Relaxed structures from a DFT study of one Y atom on free-standing monolayer 1H-MoSe2 with a vacancy of one Mo and three of its Se neighbours (cut from the upper face)

They can include metastable forms and reference structures, such as a clean host or a free molecule. Learned potentials proposed many of the starting structures, and made any amorphous part.

A slab (Mo26Se51Y, net moment 1 μB), relaxed in r2SCAN+rVV10:
78
Lattice="14.8664 8.5831 0 -14.8664 8.5831 0 0 0 17" pbc="T T F"
Se -3.379 13.273 6.705
Se 0.014 13.325 6.711
Se 3.36 13.299 6.739
Se -9.883 7.631 6.81
Se 9.886 7.631 6.79
Se -4.973 10.435 6.842
Se -6.649 13.316 6.837
Se -3.191 1.929 6.918
Se 3.187 1.935 6.92
Se -4.915 4.735 6.9
Se -1.592 4.694 6.95
Se 1.595 4.711 6.937
Se 4.919 4.735 6.884
Se -6.593 7.598 6.872
Se -3.276 7.593 6.9
Se 0.001 7.587 6.935
Se 3.28 7.604 6.896
Se 6.592 7.605 6.86
Se 13.247 7.688 6.899
Se -8.293 10.461 6.864
Se -1.624 10.468 6.871
Se 1.634 10.474 6.877
Se 4.971 10.453 6.852
Se 8.298 10.468 6.871
Se 6.648 13.32 6.851
Se -13.326 7.759 7.027
Mo -1.734 14.229 8.294
Mo 1.737 14.266 8.347
Mo -4.948 14.288 8.442
Mo -6.589 5.695 8.531
Mo 6.59 5.698 8.516
Mo -11.507 8.506 8.456
Mo -8.264 8.55 8.525
Mo 8.263 8.548 8.511
Mo 11.517 8.522 8.46
Mo -4.952 8.558 8.532
Mo 4.956 8.563 8.528
Mo -9.925 11.408 8.54
Mo -6.617 11.408 8.499
Mo -3.319 11.431 8.472
Mo 3.315 11.445 8.489
Mo 6.621 11.413 8.51
Mo 0.002 11.518 8.496
Mo 4.951 14.289 8.466
Mo -3.28 5.697 8.573
Mo 0.003 5.686 8.618
Mo 3.287 5.701 8.561
Mo -1.646 8.584 8.56
Mo 1.649 8.586 8.561
Mo 9.938 11.404 8.551
Mo -1.618 2.876 8.681
Mo 1.639 2.908 8.679
Y -0.202 16.573 9.315
Se 9.946 7.559 10.149
Se -6.584 13.333 10.132
Se -3.282 13.382 10.078
Se 3.284 13.39 10.115
Se -0.01 13.669 10.105
Se -4.955 4.729 10.206
Se 4.964 4.732 10.194
Se -9.938 7.56 10.167
Se -6.61 7.604 10.187
Se -3.307 7.632 10.211
Se 0.001 7.649 10.236
Se 3.314 7.633 10.205
Se 6.615 7.602 10.177
Se -11.557 10.352 10.201
Se 11.585 10.359 10.217
Se -8.253 10.462 10.178
Se -4.948 10.489 10.16
Se 4.951 10.489 10.166
Se 8.26 10.452 10.18
Se -1.645 10.554 10.159
Se 1.641 10.554 10.166
Se 6.591 13.33 10.15
Se 0.032 1.908 10.295
Se -1.679 4.766 10.292
Se 1.697 4.784 10.291

A slab (Mo26Se51Y, net moment 1 μB), relaxed in r2SCAN+rVV10:
78
Lattice="14.8664 8.5831 0 -14.8664 8.5831 0 0 0 17" pbc="T T F"
Se -8.266 4.787 6.723
Se -6.615 7.642 6.743
Se -9.965 7.693 6.708
Se 4.952 10.518 6.745
Se -0.05 13.422 6.745
Se 3.215 13.41 6.746
Y -1.577 16.129 6.711
Se 3.181 1.996 6.796
Se -4.899 4.737 6.787
Se 1.598 4.766 6.826
Se 4.951 4.795 6.785
Se 8.288 4.81 6.831
Se -3.289 7.621 6.79
Se -0.007 7.617 6.819
Se 3.299 7.641 6.772
Se 6.635 7.654 6.784
Se -8.282 10.523 6.763
Se -4.968 10.497 6.776
Se -1.664 10.502 6.814
Se 1.634 10.505 6.775
Se 8.336 10.486 6.794
Se -3.299 13.386 6.825
Se -2.942 1.777 6.878
Se -1.59 4.71 6.885
Se 10.044 7.67 6.886
Se -13.656 7.932 7.211
Mo 4.935 2.879 8.43
Mo -6.611 5.727 8.387
Mo -9.948 5.769 8.364
Mo 3.3 5.75 8.446
Mo -11.589 8.606 8.353
Mo -8.293 8.592 8.394
Mo -4.974 8.583 8.42
Mo 1.66 8.603 8.438
Mo 4.958 8.616 8.415
Mo -6.621 11.443 8.438
Mo 3.294 11.487 8.407
Mo 6.618 11.47 8.391
Mo 1.584 14.348 8.393
Mo -4.872 2.844 8.466
Mo -3.293 5.732 8.466
Mo 0.012 5.737 8.517
Mo 9.938 5.739 8.522
Mo 6.599 5.751 8.45
Mo -1.655 8.594 8.462
Mo 8.268 8.596 8.47
Mo -3.345 11.434 8.469
Mo 0.012 11.475 8.451
Mo 1.627 2.956 8.57
Mo -1.643 14.049 8.618
Mo -1.588 2.927 8.673
Mo 11.478 8.67 8.724
Se -1.375 16.266 9.605
Se 0.079 1.776 9.98
Se -8.29 4.803 10.026
Se -9.986 7.64 10.039
Se 3.284 13.442 10.033
Se -4.984 4.779 10.077
Se 4.949 4.774 10.097
Se 8.23 4.763 10.11
Se -6.647 7.624 10.052
Se -3.33 7.654 10.105
Se 0.014 7.683 10.129
Se 3.322 7.67 10.091
Se 6.581 7.665 10.1
Se -11.567 10.426 10.091
Se -8.287 10.482 10.074
Se -4.997 10.461 10.104
Se -1.652 10.507 10.106
Se 1.675 10.513 10.084
Se 4.959 10.541 10.055
Se 8.262 10.535 10.078
Se 1.701 4.824 10.181
Se -1.666 4.858 10.216
Se 9.824 7.611 10.246
Se -3.372 13.274 10.233
Se 0.141 13.348 10.2
Se -3.29 2.012 10.292

A slab (Mo26Se51Y, net moment 1 μB), relaxed in r2SCAN+rVV10:
78
Lattice="14.8664 8.5831 0 -14.8664 8.5831 0 0 0 17" pbc="T T F"
Se 1.793 16.112 6.646
Se 0 13.279 6.745
Se -1.751 16.131 6.744
Se -3.173 1.944 6.826
Se 3.15 1.943 6.834
Se -9.838 7.627 6.79
Se 9.832 7.626 6.792
Se -3.367 13.251 6.782
Se 3.372 13.252 6.76
Se -8.214 4.744 6.866
Se 8.213 4.746 6.874
Se -4.912 4.779 6.916
Se 4.903 4.78 6.92
Se -6.583 7.621 6.905
Se 6.576 7.619 6.906
Se -8.298 10.49 6.885
Se -4.972 10.455 6.905
Se -1.648 10.459 6.928
Se 1.642 10.46 6.919
Se 4.966 10.454 6.9
Se 8.289 10.487 6.882
Se -1.602 4.792 6.962
Se 1.601 4.796 6.971
Se -3.287 7.629 6.959
Se -0.005 7.617 7.007
Se 3.279 7.631 6.959
Y 0.043 0.943 7.099
Mo -1.718 14.253 8.332
Mo 1.716 14.255 8.312
Mo -11.537 8.508 8.354
Mo 11.514 8.53 8.366
Mo -4.908 2.841 8.529
Mo 4.898 2.841 8.532
Mo -8.277 8.565 8.531
Mo 8.268 8.564 8.532
Mo -6.629 11.429 8.539
Mo -3.322 11.449 8.547
Mo 3.311 11.449 8.534
Mo 6.622 11.43 8.535
Mo 0.002 11.486 8.534
Mo -4.949 14.301 8.477
Mo 4.946 14.298 8.466
Mo -1.654 2.931 8.63
Mo -6.596 5.71 8.554
Mo -3.288 5.724 8.615
Mo 3.281 5.731 8.62
Mo 6.589 5.71 8.557
Mo -4.964 8.578 8.589
Mo -1.662 8.598 8.63
Mo 1.652 8.602 8.627
Mo 4.957 8.58 8.587
Mo 1.657 2.948 8.656
Mo -0.003 5.702 8.673
Se 0 1.508 9.843
Se -10.004 7.595 10.127
Se 9.99 7.601 10.137
Se -3.268 13.428 10.134
Se 3.252 13.44 10.122
Se -0.014 13.605 10.056
Se -4.959 4.724 10.217
Se 4.951 4.723 10.221
Se -6.645 7.616 10.218
Se 6.634 7.618 10.219
Se -11.594 10.327 10.165
Se 11.593 10.342 10.165
Se -8.301 10.479 10.184
Se -4.973 10.51 10.22
Se 4.962 10.517 10.213
Se 8.291 10.48 10.182
Se -1.646 10.566 10.227
Se 1.646 10.568 10.227
Se -6.585 13.353 10.174
Se 6.577 13.353 10.169
Se -1.672 4.748 10.339
Se -3.327 7.64 10.275
Se -0.004 7.658 10.297
Se 3.318 7.65 10.275
Se 1.667 4.766 10.354

A slab (Mo26Se51Y, net moment 1 μB), relaxed in r2SCAN+rVV10:
78
Lattice="14.8664 8.5831 0 -14.8664 8.5831 0 0 0 17" pbc="T T F"
Y 0.095 15.419 6.041
Se 13.055 7.765 7.407
Se 0.016 13.222 7.404
Se -3.423 13.275 7.4
Se -3.294 2.006 7.536
Se -9.845 7.674 7.537
Se 9.79 7.659 7.478
Se 3.388 13.311 7.458
Se 3.309 1.983 7.573
Se -1.614 4.728 7.633
Se -8.218 4.776 7.591
Se -4.939 4.797 7.614
Se 4.933 4.786 7.626
Se 8.193 4.76 7.569
Se -6.577 7.637 7.614
Se -3.284 7.614 7.629
Se 3.283 7.609 7.637
Se 6.557 7.638 7.604
Se -1.657 10.435 7.582
Se 1.669 10.438 7.601
Se -8.263 10.499 7.614
Se -4.97 10.459 7.59
Se 4.958 10.473 7.604
Se 8.253 10.512 7.595
Se 1.622 4.705 7.653
Se 0.007 7.583 7.66
Se -13.274 7.878 7.844
Mo -1.781 14.296 8.926
Mo 1.769 14.318 9.011
Mo 9.902 5.743 9.14
Mo 11.45 8.608 9.076
Mo -4.948 2.876 9.243
Mo -9.91 5.753 9.19
Mo -11.43 8.645 9.194
Mo 8.234 8.584 9.232
Mo -6.602 11.45 9.246
Mo -3.303 11.467 9.192
Mo -0.002 11.457 9.188
Mo 3.305 11.478 9.226
Mo -1.655 2.814 9.275
Mo 1.68 2.791 9.302
Mo 4.957 2.878 9.274
Mo -6.589 5.736 9.27
Mo -3.287 5.714 9.284
Mo 0 5.666 9.313
Mo 3.289 5.712 9.297
Mo 6.59 5.737 9.264
Mo -8.237 8.581 9.264
Mo -4.936 8.584 9.278
Mo -1.647 8.58 9.286
Mo 1.652 8.578 9.296
Mo 4.934 8.585 9.283
Mo 6.604 11.452 9.251
Se -0.017 1.284 10.152
Se -0.009 13.636 10.643
Se 9.962 7.615 10.831
Se -3.244 13.475 10.771
Se 3.256 13.462 10.827
Se -1.663 4.666 10.944
Se -8.284 4.79 10.887
Se -4.949 4.755 10.929
Se 4.963 4.773 10.942
Se 8.3 4.8 10.868
Se -9.925 7.611 10.906
Se -6.594 7.638 10.936
Se -3.29 7.628 10.948
Se 6.613 7.644 10.926
Se -11.564 10.423 10.947
Se 11.588 10.37 10.869
Se -8.242 10.503 10.92
Se -4.922 10.533 10.898
Se 4.933 10.526 10.911
Se 8.264 10.495 10.9
Se -1.638 10.562 10.881
Se 1.628 10.561 10.892
Se 1.658 4.668 10.953
Se -0.002 7.612 10.954
Se 3.294 7.628 10.959

A slab (Mo26Se51Y, net moment 1 μB), relaxed in r2SCAN+rVV10:
78
Lattice="14.8664 8.5831 0 -14.8664 8.5831 0 0 0 17" pbc="T T F"
Se -3.363 13.316 6.738
Se -0.015 13.344 6.711
Se 3.378 13.288 6.703
Se -8.219 4.75 6.835
Se -9.886 7.648 6.788
Se 9.882 7.649 6.811
Se 4.971 10.451 6.842
Se 3.189 1.946 6.918
Se -3.189 1.953 6.919
Se -1.596 4.728 6.937
Se 1.59 4.711 6.95
Se -4.92 4.752 6.883
Se 4.913 4.751 6.9
Se 8.217 4.755 6.852
Se -6.593 7.622 6.859
Se -3.281 7.621 6.895
Se -0.003 7.604 6.936
Se 3.274 7.609 6.901
Se 6.591 7.615 6.872
Se -13.244 7.702 6.892
Se -8.299 10.486 6.87
Se -4.973 10.47 6.852
Se -1.636 10.492 6.877
Se 1.622 10.485 6.871
Se 8.291 10.478 6.863
Se 13.325 7.777 7.029
Mo 1.737 14.248 8.292
Mo -1.74 14.283 8.346
Mo 4.948 14.305 8.439
Mo -6.592 5.714 8.515
Mo 6.587 5.712 8.531
Mo 9.914 5.724 8.467
Mo -11.52 8.537 8.457
Mo 11.505 8.525 8.457
Mo -8.264 8.565 8.51
Mo -4.957 8.58 8.528
Mo 4.95 8.574 8.532
Mo 8.262 8.567 8.525
Mo -6.623 11.43 8.51
Mo 3.317 11.449 8.471
Mo 6.615 11.425 8.499
Mo 9.923 11.425 8.54
Mo -3.317 11.462 8.489
Mo -0.003 11.537 8.496
Mo -3.288 5.718 8.56
Mo -0.005 5.702 8.618
Mo 3.278 5.713 8.573
Mo -1.651 8.603 8.561
Mo 1.644 8.601 8.56
Mo -9.94 11.42 8.551
Mo -1.641 2.923 8.678
Mo 1.616 2.892 8.681
Y 0.205 16.591 9.311
Se -9.948 7.575 10.146
Se -3.286 13.407 10.116
Se 3.282 13.4 10.077
Se 6.583 13.35 10.131
Se 0.01 13.692 10.103
Se -4.965 4.749 10.193
Se 4.953 4.745 10.206
Se -6.616 7.619 10.176
Se 3.305 7.648 10.211
Se 6.607 7.621 10.187
Se 9.935 7.578 10.167
Se -3.315 7.65 10.205
Se -0.003 7.666 10.236
Se -11.587 10.374 10.216
Se 11.554 10.37 10.202
Se -8.262 10.468 10.18
Se -4.953 10.506 10.166
Se 4.946 10.506 10.16
Se 8.251 10.48 10.178
Se -1.643 10.573 10.165
Se 1.643 10.573 10.159
Se -6.593 13.347 10.151
Se -0.035 1.924 10.297
Se -1.699 4.8 10.291
Se 1.677 4.781 10.293

A slab (Mo26Se51Y, net moment 1 μB), relaxed in r2SCAN+rVV10:
78
Lattice="14.8664 8.5831 0 -14.8664 8.5831 0 0 0 17" pbc="T T F"
Se 9.86 7.654 6.708
Se 13.183 7.651 6.706
Se -3.303 13.323 6.706
Se -3.204 1.975 6.796
Se 4.89 4.72 6.833
Se -4.95 4.78 6.82
Se -1.595 4.773 6.832
Se 8.227 4.753 6.764
Se -6.625 7.629 6.839
Se -3.297 7.633 6.812
Se 0.011 7.619 6.848
Se 3.292 7.619 6.833
Se 6.583 7.629 6.794
Se -8.334 10.457 6.84
Se -4.972 10.48 6.788
Se -1.633 10.504 6.793
Se 1.669 10.504 6.819
Se 4.96 10.503 6.822
Se 8.271 10.509 6.805
Se 0.088 13.43 6.781
Se 1.612 4.726 6.883
Se -8.27 4.79 6.867
Se -9.964 7.625 6.92
Se -11.85 10.315 6.893
Se 3.332 13.409 6.851
Y -14.264 8.695 7.686
Mo 11.514 8.544 8.321
Mo -1.696 14.32 8.318
Mo 6.591 5.711 8.438
Mo 9.926 5.736 8.381
Mo 8.27 8.572 8.438
Mo -6.626 11.442 8.439
Mo -3.309 11.471 8.426
Mo 0.006 11.481 8.447
Mo 4.875 2.818 8.503
Mo -4.933 2.86 8.459
Mo -1.63 2.94 8.542
Mo -6.587 5.725 8.5
Mo -3.288 5.728 8.474
Mo 0 5.719 8.532
Mo 3.281 5.725 8.51
Mo -8.256 8.569 8.527
Mo -4.951 8.592 8.467
Mo -1.653 8.605 8.467
Mo 1.656 8.603 8.489
Mo 4.958 8.586 8.471
Mo 6.621 11.435 8.483
Mo 3.317 11.458 8.488
Mo 1.713 14.289 8.54
Mo -9.915 5.73 8.557
Mo 1.627 2.947 8.651
Mo -11.471 8.541 8.704
Se -0.073 1.739 9.97
Se -3.284 13.433 10.049
Se -4.929 4.747 10.135
Se 4.963 4.754 10.122
Se 8.28 4.784 10.064
Se 6.626 7.614 10.104
Se 9.974 7.602 10.062
Se -3.299 7.65 10.127
Se -0.009 7.673 10.147
Se 3.313 7.654 10.147
Se 11.581 10.37 10.08
Se -8.269 10.519 10.128
Se -4.953 10.525 10.098
Se -1.658 10.535 10.098
Se 1.636 10.528 10.128
Se 4.968 10.482 10.139
Se 8.29 10.469 10.115
Se -0.09 13.431 10.081
Se 1.572 16.202 10.102
Se -1.683 4.784 10.188
Se -6.566 7.636 10.156
Se 3.3 13.321 10.209
Se 6.643 13.326 10.162
Se 3.303 1.925 10.287
Se 1.653 4.836 10.259
Se -9.821 7.597 10.294

A slab (Mo26Se51Y, net moment 1 μB), relaxed in r2SCAN+rVV10:
78
Lattice="14.8664 8.5831 0 -14.8664 8.5831 0 0 0 17" pbc="T T F"
Se -0.002 1.913 6.753
Se 3.293 1.902 6.794
Se -1.673 4.848 6.789
Se 1.666 4.854 6.784
Se -13.213 7.628 6.754
Se -9.831 7.6 6.785
Se 9.845 7.613 6.804
Se 13.241 7.645 6.796
Se 11.565 10.487 6.801
Se -3.351 13.303 6.804
Se 3.358 13.296 6.791
Se -0.002 13.356 6.801
Se -4.936 4.741 6.931
Se 4.933 4.74 6.933
Se 8.209 4.74 6.923
Se -6.584 7.615 6.936
Se 6.586 7.613 6.941
Se -3.307 7.66 6.936
Se -0.004 7.695 6.916
Se 3.303 7.658 6.936
Se -8.296 10.486 6.933
Se -4.982 10.481 6.94
Se -1.645 10.524 6.933
Se 1.638 10.522 6.931
Se 4.979 10.474 6.937
Se 8.291 10.481 6.934
Se 6.66 13.317 6.917
Mo -1.589 2.935 8.365
Mo 1.567 2.941 8.354
Mo -11.539 8.472 8.354
Mo 11.553 8.486 8.376
Mo -1.74 14.345 8.376
Mo 1.743 14.325 8.368
Mo -0.003 5.716 8.495
Mo 9.922 5.729 8.508
Mo 4.946 14.307 8.497
Mo 4.862 2.808 8.558
Mo -6.58 5.703 8.589
Mo -3.276 5.718 8.56
Mo 3.27 5.715 8.559
Mo 6.577 5.702 8.593
Mo -8.283 8.559 8.56
Mo -4.959 8.585 8.605
Mo -1.655 8.619 8.59
Mo 1.649 8.617 8.588
Mo 4.955 8.581 8.605
Mo 8.281 8.559 8.568
Mo -6.641 11.429 8.593
Mo 6.636 11.425 8.591
Mo 9.99 11.394 8.56
Mo -3.315 11.475 8.568
Mo -0.004 11.538 8.56
Mo 3.313 11.472 8.56
Y 0.063 0.038 8.884
Se -2.971 1.721 10.096
Se 2.93 1.693 10.085
Se 0.002 13.73 10.099
Se -4.899 4.718 10.226
Se -1.589 4.696 10.158
Se 1.582 4.693 10.155
Se 4.889 4.713 10.226
Se 8.276 4.779 10.216
Se -10.013 7.608 10.155
Se -6.629 7.619 10.243
Se -3.289 7.619 10.244
Se -0.002 7.609 10.209
Se 3.283 7.617 10.242
Se 6.623 7.617 10.247
Se 10.013 7.614 10.165
Se -8.341 10.463 10.226
Se -4.959 10.511 10.247
Se 4.953 10.509 10.244
Se 8.33 10.465 10.232
Se -1.639 10.565 10.231
Se 1.636 10.565 10.227
Se -3.267 13.448 10.165
Se 3.27 13.444 10.159
Se 6.588 13.361 10.209

A slab (Mo26Se51Y, net moment 1 μB), relaxed in r2SCAN+rVV10:
78
Lattice="14.8664 8.5831 0 -14.8664 8.5831 0 0 0 17" pbc="T T F"
Se 1.668 4.865 6.706
Se -9.853 7.599 6.74
Se -11.548 10.484 6.712
Se -1.682 4.783 6.791
Se -0.005 7.675 6.837
Se 3.328 7.664 6.843
Se 3.301 13.318 6.811
Se -0.051 1.846 6.897
Se -4.932 4.738 6.872
Se 4.974 4.748 6.871
Se 8.282 4.781 6.936
Se -6.582 7.627 6.853
Se -3.306 7.647 6.861
Se 6.638 7.616 6.901
Se 11.586 10.375 6.919
Se -8.269 10.506 6.878
Se -4.961 10.516 6.896
Se -1.657 10.53 6.884
Se 1.646 10.526 6.864
Se 4.975 10.486 6.872
Se 8.294 10.465 6.901
Se 6.639 13.324 6.852
Se -3.298 13.421 6.937
Se -0.097 13.429 6.919
Se 9.99 7.608 6.95
Se 1.469 16.236 7.029
Mo 1.66 2.963 8.295
Mo -11.502 8.522 8.348
Mo 0.003 5.717 8.442
Mo 4.877 2.815 8.497
Mo -1.636 2.924 8.461
Mo -9.915 5.726 8.467
Mo -6.589 5.718 8.51
Mo -3.287 5.729 8.512
Mo 3.292 5.734 8.473
Mo -8.269 8.565 8.489
Mo -4.953 8.586 8.529
Mo -1.654 8.602 8.516
Mo 1.663 8.601 8.5
Mo 4.964 8.585 8.533
Mo 6.625 11.434 8.532
Mo 0.009 11.466 8.54
Mo 3.315 11.457 8.525
Mo 1.73 14.286 8.457
Mo -4.922 2.85 8.552
Mo 6.595 5.709 8.56
Mo 8.278 8.568 8.573
Mo -6.626 11.437 8.561
Mo -3.309 11.461 8.561
Mo -4.937 14.313 8.619
Mo 11.552 8.54 8.682
Mo -1.712 14.285 8.677
Y 0.397 0.466 9.313
Se 3.008 1.75 10.106
Se 1.62 4.727 10.079
Se -1.589 4.767 10.149
Se -9.969 7.619 10.116
Se 0.012 7.611 10.133
Se -3.194 1.947 10.219
Se 4.888 4.723 10.161
Se -8.264 4.785 10.151
Se -4.937 4.779 10.181
Se 8.229 4.75 10.236
Se -6.624 7.626 10.167
Se -3.292 7.63 10.178
Se 3.293 7.616 10.161
Se 6.589 7.623 10.212
Se -8.335 10.46 10.166
Se -4.969 10.472 10.206
Se -1.632 10.494 10.194
Se 1.664 10.491 10.179
Se 4.961 10.497 10.187
Se 8.278 10.502 10.207
Se 0.107 13.406 10.202
Se 3.335 13.401 10.167
Se 9.885 7.647 10.293
Se -3.309 13.297 10.291
Se -1.65 16.176 10.294

A slab (Mo26Se51Y, net moment 1 μB), relaxed in r2SCAN+rVV10:
78
Lattice="14.8664 8.5831 0 -14.8664 8.5831 0 0 0 17" pbc="T T F"
Se -9.895 7.64 6.645
Se -6.572 7.628 6.723
Se 4.964 10.462 6.723
Se 3.286 13.341 6.659
Se 6.64 13.331 6.701
Se 3.157 1.958 6.834
Se -4.88 4.721 6.771
Se 4.935 4.734 6.814
Se 8.282 4.784 6.824
Se -3.266 7.619 6.786
Se -0.004 7.599 6.83
Se 3.283 7.6 6.78
Se 6.626 7.601 6.778
Se -8.29 10.506 6.776
Se -4.941 10.516 6.779
Se -1.634 10.52 6.816
Se 1.622 10.507 6.781
Se 8.339 10.455 6.771
Se -0.103 13.449 6.835
Se -1.591 4.677 6.877
Se 1.585 4.701 6.872
Se 10.006 7.618 6.864
Se 11.787 10.348 6.944
Se -3.278 13.432 6.861
Se -13.549 7.827 7.153
Mo -9.919 5.727 8.325
Mo -11.476 8.539 8.342
Mo -6.58 5.71 8.371
Mo -8.252 8.556 8.378
Mo -4.947 8.582 8.411
Mo 1.658 8.596 8.445
Mo 4.957 8.575 8.409
Mo -6.617 11.431 8.441
Mo 6.625 11.424 8.368
Mo 3.324 11.454 8.383
Mo 1.722 14.268 8.368
Mo -4.907 2.838 8.465
Mo -3.285 5.723 8.465
Mo 0 5.714 8.533
Mo 3.289 5.713 8.467
Mo 6.594 5.708 8.458
Mo -1.646 8.6 8.463
Mo 8.265 8.561 8.451
Mo -9.947 11.4 8.466
Mo -3.305 11.458 8.466
Mo 0.018 11.493 8.47
Mo -4.945 14.309 8.521
Mo 1.612 2.917 8.646
Mo -1.712 14.287 8.634
Mo -1.652 2.939 8.687
Mo 11.495 8.547 8.667
Y -14.021 8.146 9.899
Se -9.902 7.568 10.027
Se -6.608 7.604 10.039
Se 4.974 10.502 10.039
Se 3.359 13.381 10.036
Se 6.604 13.35 9.991
Se 4.946 4.731 10.113
Se -4.976 4.772 10.079
Se 6.579 7.63 10.092
Se -3.32 7.654 10.098
Se 0.013 7.677 10.132
Se 3.32 7.651 10.093
Se -8.265 10.436 10.078
Se -4.97 10.465 10.092
Se -1.629 10.515 10.116
Se 1.694 10.519 10.083
Se 8.245 10.506 10.07
Se -6.639 13.319 10.124
Se 1.697 4.83 10.209
Se -1.693 4.875 10.239
Se 9.802 7.621 10.216
Se -11.597 10.334 10.165
Se -3.336 13.281 10.207
Se 0.108 13.444 10.173
Se -3.355 1.939 10.253
Se 13.102 7.579 10.261
Se -0.005 2.078 10.355

A slab (Mo26Se51Y, net moment 1 μB), relaxed in r2SCAN+rVV10:
78
Lattice="14.8664 8.5831 0 -14.8664 8.5831 0 0 0 17" pbc="T T F"
Se -1.801 16.116 6.647
Se -0.009 13.282 6.742
Se 1.743 16.134 6.741
Se -3.159 1.947 6.833
Se 3.163 1.946 6.825
Se -9.841 7.63 6.791
Se 9.829 7.63 6.789
Se -3.382 13.255 6.758
Se 3.358 13.254 6.781
Se -8.222 4.749 6.873
Se 8.205 4.748 6.865
Se -4.912 4.782 6.919
Se 4.903 4.782 6.915
Se -6.585 7.622 6.905
Se 6.575 7.625 6.904
Se -8.299 10.49 6.881
Se -4.976 10.457 6.898
Se -1.651 10.463 6.917
Se 1.639 10.462 6.926
Se 4.962 10.458 6.904
Se 8.289 10.493 6.884
Se -1.611 4.798 6.97
Se 1.593 4.795 6.96
Se -3.288 7.633 6.957
Se -0.004 7.619 7.005
Se 3.279 7.632 6.957
Y -0.051 0.947 7.1
Mo -1.725 14.256 8.31
Mo 1.708 14.256 8.33
Mo -11.523 8.532 8.364
Mo 11.528 8.512 8.353
Mo -4.907 2.844 8.532
Mo 4.898 2.845 8.528
Mo -8.277 8.567 8.531
Mo 8.268 8.568 8.53
Mo -6.631 11.433 8.533
Mo 6.619 11.432 8.538
Mo -3.32 11.452 8.532
Mo -0.011 11.489 8.531
Mo 3.313 11.452 8.546
Mo -4.955 14.302 8.464
Mo 4.939 14.305 8.476
Mo 1.645 2.935 8.63
Mo -6.598 5.713 8.556
Mo -3.291 5.734 8.619
Mo 3.279 5.728 8.614
Mo 6.587 5.713 8.552
Mo -4.966 8.584 8.586
Mo -1.662 8.604 8.625
Mo 1.654 8.601 8.628
Mo 4.956 8.581 8.588
Mo -1.667 2.951 8.656
Mo -0.006 5.705 8.671
Se -0.009 1.511 9.842
Se -9.998 7.604 10.136
Se 9.995 7.598 10.126
Se -3.261 13.442 10.12
Se 3.258 13.431 10.132
Se 0.005 13.607 10.054
Se -4.961 4.726 10.22
Se 4.95 4.727 10.216
Se -6.643 7.622 10.217
Se 6.636 7.619 10.217
Se -11.602 10.345 10.164
Se 11.584 10.33 10.164
Se -8.3 10.484 10.181
Se -4.971 10.521 10.211
Se 4.964 10.513 10.218
Se 8.292 10.483 10.182
Se -1.655 10.571 10.225
Se 1.636 10.568 10.225
Se -6.585 13.356 10.167
Se 6.576 13.356 10.173
Se 1.663 4.752 10.338
Se 3.317 7.644 10.274
Se -3.327 7.653 10.274
Se -0.005 7.66 10.295
Se -1.676 4.77 10.353
